Se (selenium) (Pm-3m, No. 221), (111)-oriented surface, slab thickness = 16.1 Å | DFT (r2SCAN) | surface energy per unit area: 0.43 J m⁻² [experiment: Se (P3121): mean surface energy = 0.291 J/m² (sessile drop)]
YNiGe3 (Cmmm), (100) surface, 8.1 Å film | DFT (r2SCAN) | WF: 4.30 eV
4H-silicon carbide(10-10) surface (P6_3mc, No. 186), 10.7 Å film with H-terminated surfaces | DFT (LDA) | E_vac − E_VBM: 5.13 eV
HfTa2MoC3 (R3m) | SCAN+rVV10 (remark: doubtful: it includes the strain energy of another functional's geometry) | heat of formation: -0.55 eV atom⁻¹
H4NI (P4/nmm, No. 129), 2D sheet, 1L nanosheet | HSE06+D3 | cleavage energy: 0.24 J m⁻²
Ta2CSeTe (P3m1, No. 156), 2D sheet, 1L nanosheet | MS-B86bl (remark: doubtful: it includes the strain energy of another functional's geometry) | heat of formation: -0.64 eV atom⁻¹
KHgS(001) surface (C2/m, No. 12), slab thickness = 14.2 Å | DFT-PBEsol | E_vac − E_VBM: 3.05 eV
Sn4GeTe5 (I4), (100) surface, 14.7 Å film | HSE12 | E_vac − E_VBM: 4.53 eV
CsMg3CdAs3 (Pmm2, No. 25), neutral Mg antisite on the Cd site, relative to the pure elements, supercell of 32 atoms | MS-B86bl (remark: doubtful: it includes the strain energy of another functional's geometry) | energy of formation: -0.81 eV
NiBi2F8, neutral missing Bi atom in a sheet, 33-atom supercell | LDA+U | net spin magnetisation per cell: 7 μ_B | largest local spin magnetic moment μ_spin: 1.922 μ_B
PbFCl-type HoSF(100) surface, slab thickness = 3.7 Å | DFT (r2SCAN) (remark: doubtful: the reference from which the result counts may be unsound) | surface energy per unit area: 0.06 J m⁻²
In4Ga4P7As (Cm, No. 8), Pb substituting for In (site 1 of 4), 1-in-12 replacement | DFT (r2SCAN) (remark: doubtful) | substitution energy: 1.85 eV
TlFeS2(100) surface (C2/m, No. 12), slab thickness = 10.1 Å | mBEEF (remark: not the ground state; doubtful) | electronic density of states near the Fermi level (within about 0.2 eV): 0.876 states/eV per atom
monoclinic lead selenate(001) surface, slab thickness = 7.0 Å | DFT (r2SCAN) | surface energy per unit area: 0.29 J m⁻²
SrPdPb3 (Fmm2) | hybrid DFT (HSE06) | V/N: 29.2 Å³/atom
Zr6AlTe2 (P31m, No. 157), neutral Zr antisite on the Te site, 27-atom supercell | hybrid DFT (HSE06) | electronic density of states near the Fermi level (within about 0.4 eV): 0.542 states/eV per atom